Relaxed structures from a DFT study of one Ni atom on free-standing monolayer 1T-HfS2 with one S vacancy in the upper face

They can include metastable forms and reference structures, such as a clean host or a free molecule. Learned potentials proposed many of the starting structures, and made any amorphous part.

A slab (Hf16S31), relaxed in r2SCAN+rVV10:
47
Lattice="14.5334 0 0 -7.2667 12.5863 0 0 0 17" pbc="T T F"
S 3.785 2.19 6.938
S 10.74 2.19 6.939
S 7.262 8.213 6.938
S -0.005 2.03 7.123
S 7.262 2.124 7.135
S 5.467 5.234 7.134
S 9.058 5.234 7.134
S -1.831 5.251 7.109
S 1.822 5.251 7.109
S -3.638 8.382 7.109
S -0.004 8.393 7.088
S 3.63 8.382 7.109
S -1.812 11.546 7.109
S 1.804 11.546 7.109
S -5.515 11.575 7.122
S 5.506 11.575 7.123
Hf 2.086 1.209 8.249
Hf 7.262 10.175 8.249
Hf 12.439 1.209 8.25
Hf -0.004 4.207 8.526
Hf -1.818 7.346 8.533
Hf 1.81 7.346 8.533
Hf -3.63 10.486 8.525
Hf -0.004 10.487 8.533
Hf 3.621 10.486 8.526
Hf 5.518 1.046 8.58
Hf 9.007 1.046 8.58
Hf 7.262 4.198 8.627
Hf 3.66 4.263 8.58
Hf 10.864 4.263 8.58
Hf 5.405 7.285 8.58
Hf 9.12 7.285 8.58
S 3.552 0.045 9.895
S 10.973 0.045 9.895
S 1.811 3.061 9.895
S 12.714 3.061 9.895
S 5.521 9.488 9.895
S 9.004 9.488 9.895
S 5.436 3.143 10.017
S 9.089 3.143 10.017
S -0.004 6.274 9.977
S 7.262 6.307 10.017
S -1.84 9.453 9.977
S 1.831 9.453 9.977
S -3.627 6.302 10.062
S 3.618 6.302 10.062
S -0.004 12.576 10.062
